First-principles data

[GGA-PBEsol] In3TaS4 [I-43m, #217]: VRH shear modulus G = 6.36 GPa, polycrystalline Young's modulus (Hill) = 17.65 GPa, elastic constant C11 = 56.04 GPa, elastic constant C12 = 11.31 GPa, elastic constant C44 = 1.73 GPa
[GGA-PBEsol] Hf3ZrAu4Al4 [Imm2] (remark: doubtful: it relaxed to a cell whose proportions differ from the given one's by over 8%): density of states N(E) averaged over approximately E_F ± 0.4 eV = 0.544 states/eV per atom, VRH shear modulus G = 68.36 GPa, polycrystalline Young's modulus (Hill) = 176.8 GPa, frequency of the highest optical mode at Γ in the computed cell = 348.8 1/cm, energy relative to the composition-weighted average of ZrAuAl and HfAuAl in their P-6m2 forms = -0.918 meV/atom, Poisson's ratio (Hill) = 0.293